{"compound": "NiAl", "space_group": "No. 221", "system": "[010]-oriented step edge on the aluminum-terminated (100) face, vicinal (301), terrace width = 8.6 Å, step height = 1 layer, unreconstructed, minimum-energy edge termination (PBEsol, midpoint μ), CN_min = 8 (Al), Al deficit vs bulk + terraces = 0.5 atoms/period", "method": "LDA on rescaled PBEsol geometries", "remark": "the same calculation in r2SCAN+rVV10 missed its lab check; not converged with the slab's thickness or the k-mesh", "step formation energy per period at chemical potentials midway between the elemental limits [meV]": 58, "step formation energy β per unit length (chemical potentials halfway between the elemental limits) [meV/Å]": 20.5, "step formation energy per period in the Ni-rich limit (μ_Ni of pure Ni) [meV]": -297, "step formation energy per period in the Al-rich limit (μ_Al of pure Al) [meV]": 413}
{"compound": "Ru", "space_group": "No. 194", "system": "[0001] step on the (10-10) surface, vicinal surface: (3-1-20), unreconstructed, step height: one layer, terrace width: 6.7 Å, terrace termination: short d_12, edge termination: 2nd lowest PBEsol energy, min. CN: 5 (Ru)", "method": "RPBE on rescaled PBEsol geometries", "remark": "the same calculation in r2SCAN+rVV10 missed its lab check", "step energy per repeat unit along the edge [meV]": 951, "formation energy per unit length of step edge [meV/Å]": 221.3}